Computed values

Ni₅Cu₃Au (Imm2, #44) by DFT (PBEsol) => formation energy 0.05 eV per atom